Calculated properties

| crystal | system | method | remark | result |
|---|---|---|---|---|
| HF-modified α-Al2O3(0001) (15.3 molecules/nm² adsorbed on the bare surface) | lateral cell area of 1.37 nm² | r²SCAN+rVV10 | a rebuilt layer, which a real surface needn't reach | mean Bader charge (added H bonded to 1 O) 0.64 e; mean H-O bond length (added H bonded to 1 O) 0.978 Å |
| initially clean InP(110) with 2.0 adsorbed HBr molecules per nm² | lateral cell area of 1.47 nm² | r²SCAN+rVV10 | - | mean Bader charge (added Br bonded to 1 In) -0.57 e; mean Br-In bond length (added Br bonded to 1 In) 2.520 Å |
| initially bare anatase TiO2(101), after adsorbing 3.4 HCl per nm² | 1.16 nm² cell | r²SCAN+rVV10 | - | mean Bader charge (added Cl bonded to 1 Ti) -0.58 e; mean Cl-Ti bond length (added Cl bonded to 1 Ti) 2.280 Å |
| O adsorbed on clean W(110), coverage 4.7 nm⁻² | lateral cell area of 0.85 nm² | r²SCAN+rVV10 | - | mean Bader charge (added O bonded to 3 W) -1.17 e; mean O-W bond length (added O bonded to 3 W) 2.059 Å |
| initially bare Ge(100), with buckled dimers (p(2×2)), after adsorbing 0.8 HF per nm² | 1.28 nm² cell | r²SCAN+rVV10 | - | mean Bader charge (added H bonded to 1 Ge) -0.29 e; mean H-Ge bond length (added H bonded to 1 Ge) 1.537 Å |
| O adsorbed on clean Al(110), coverage 17.8 nm⁻² | lateral cell area of 0.90 nm² | r²SCAN+rVV10 | a rebuilt layer, which a real surface needn't reach | mean Bader charge (added O bonded to 3 Al) -1.75 e; mean O-Al bond length (added O bonded to 3 Al) 1.842 Å |
| H adsorbed on clean Cu(110), coverage 5.6 nm⁻² | lateral cell area of 0.72 nm² | r²SCAN+rVV10 | - | mean Bader charge (added H bonded to 3 Cu) -0.30 e; mean H-Cu bond length (added H bonded to 3 Cu) 1.731 Å |
| initially bare TiN(100), after adsorbing 5.6 F per nm² | 0.71 nm² cell | r²SCAN+rVV10 | - | mean Bader charge (added F bonded to 1 Ti) -0.63 e; mean F-Ti bond length (added F bonded to 1 Ti) 1.771 Å |
| fluorinated bixbyite In2O3(111), with 3.4 bridging F per nm², after replacing 3.4 O per nm² by 2 F each | lateral cell area of 1.78 nm² | r²SCAN+rVV10 | a rebuilt layer, which a real surface needn't reach | mean Bader charge (added F bonded to 3 In) -0.78 e; mean F-In bond length (added F bonded to 3 In) 2.293 Å |
| 4H-SiC(0001), with one H on each top Si atom, after adsorbing 1.0 HCl per nm² | lateral cell area of 0.98 nm² | r²SCAN+rVV10 | a rebuilt layer, which a real surface needn't reach; on the hexagonally stacked one of this polytype's two terraces | mean Bader charge (added Cl bonded to 1 Si) -0.78 e; mean Cl-Si bond length (added Cl bonded to 1 Si) 2.081 Å |
| originally bare a-HfO2 slab with 7.5 S atoms/nm² substituted on O sites | lateral cell area of 1.20 nm² | r²SCAN+rVV10 | a rebuilt layer, which a real surface needn't reach; one patch of a glass that a learned potential made; the slab may be too thin | mean Bader charge (added S bonded to 2 Hf) -1.11 e; mean S-Hf bond length (added S bonded to 2 Hf) 2.419 Å |
| initially bare Si0.5Ge0.5(100), with buckled dimers (p(2×2)), after adsorbing 8.2 F per nm² | lateral cell area of 1.23 nm² | r²SCAN+rVV10 | a rebuilt layer, which a real surface needn't reach; one random arrangement of the alloy | mean Bader charge (added F bonded to 1 Si) -0.87 e; mean F-Si bond length (added F bonded to 1 Si) 1.589 Å |
| AlN(0001), with NH2 on three in four of the top Al atoms and NH3 on the rest, after replacing 1.0 NH2 per nm² by Cl | 1.00 nm² cell | r²SCAN+rVV10 | the polar slab has an unscreened field | mean Bader charge (added Cl bonded to 1 Al) -0.83 e; mean Cl-Al bond length (added Cl bonded to 1 Al) 2.247 Å |
| SiO2(0001) (α-quartz, 9.7 geminal silanols per nm² as prepared) after adsorption of HF to a coverage of 4.2 per nm² | lateral cell area of 1.44 nm² | r²SCAN+rVV10 | a rebuilt layer, which a real surface needn't reach | mean Bader charge (added H bonded to 1 O) 0.61 e; mean H-O bond length (added H bonded to 1 O) 0.969 Å |
| initially bare NiAl(110), after adsorbing 1.1 O per nm² | 0.92 nm² cell | r²SCAN+rVV10 | - | mean Bader charge (added O bonded to 2 Al and 1 Ni) -1.57 e; mean O-Ni bond length (added O bonded to 2 Al and 1 Ni) 1.963 Å; mean O-Al bond length (added O bonded to 2 Al and 1 Ni) 1.798 Å |
| initially clean GaN(10-10) with 2.0 adsorbed HCl molecules per nm² | lateral cell area of 0.99 nm² | r²SCAN+rVV10 | - | mean Bader charge (added H bonded to 1 N) 0.41 e; mean H-N bond length (added H bonded to 1 N) 1.023 Å |
| wurtzite ZnO(0001) hydroxylated with 5.6 bridging OH per nm², after adsorption of 5.5 HCl per nm² | lateral cell area of 1.08 nm² | r²SCAN+rVV10 | a rebuilt layer, which a real surface needn't reach; the polar slab has an unscreened field | mean Bader charge (added H bonded to 1 O) 0.63 e; mean H-O bond length (added H bonded to 1 O) 0.981 Å |
| N adsorbed on clean Mo(110), coverage 1.2 nm⁻² | lateral cell area of 0.84 nm² | r²SCAN+rVV10 | - | mean Bader charge (added N bonded to 2 Mo) -1.27 e; mean N-Mo bond length (added N bonded to 2 Mo) 1.926 Å |
| Br adsorbed on clean Pt(111), coverage 5.0 nm⁻² | lateral cell area of 0.80 nm² | r²SCAN+rVV10 | r2SCAN+rVV10's magnetism here may be an artefact | mean Bader charge (added Br bonded to 2 Pt) -0.19 e; mean Br-Pt bond length (added Br bonded to 2 Pt) 2.539 Å |
| a rearranged form of bare C54-TiSi2(001), after adsorbing 3.8 Cl per nm² | 1.57 nm² cell | r²SCAN+rVV10 | a rebuilt layer, which a real surface needn't reach | mean Bader charge (added Cl bonded to 1 Ti) -0.59 e; mean Cl-Ti bond length (added Cl bonded to 1 Ti) 2.238 Å |
| β-Si3N4 (10-10) facet taken from the bare state to a loading of 3.0 adsorbed HF per nm² | lateral cell area of 1.32 nm² | r²SCAN+rVV10 | a rebuilt layer, which a real surface needn't reach | mean Bader charge (added H bonded to 1 N) 0.44 e; mean H-N bond length (added H bonded to 1 N) 1.016 Å |
| initially bare amorphous InGaZnO4, after replacing 1.7 O per nm² by 2 Cl each | 1.16 nm² cell | r²SCAN+rVV10 | one patch of a glass that a learned potential made | mean Bader charge (added Cl bonded to 1 Ga) -0.58 e; mean Cl-Ga bond length (added Cl bonded to 1 Ga) 2.122 Å |
| rearranged OH-terminated amorphous Ta2O5 after adsorption of 1.6 HF/nm² | lateral cell area of 1.27 nm² | r²SCAN+rVV10 | one patch of a glass that a learned potential made | mean Bader charge (added F bonded to 1 Ta) -0.70 e; mean F-Ta bond length (added F bonded to 1 Ta) 1.912 Å |
| initially clean MgO(100) with 2.8 adsorbed HCl molecules per nm² | lateral cell area of 1.41 nm² | r²SCAN+rVV10 | a rebuilt layer, which a real surface needn't reach | mean Bader charge (added Cl bonded to 2 Mg) -0.86 e; mean Cl-Mg bond length (added Cl bonded to 2 Mg) 2.439 Å |